Q: What does HSE06 give for a (1 0 0) slab of UV3O10 in P-1 (outermost layer 2 O, subsurface O, from the bulk band edges)?
A: The electron affinity is 5.0 eV.

Task: estimate the r2SCAN result for a (1 1 -1) slab of Sr2InTaO6 in C2/m (outermost layer Sr1.5O1.5 (out of Sr2O2), subsurface O, from the bulk band edges).
Answer: electron affinity 0.0 eV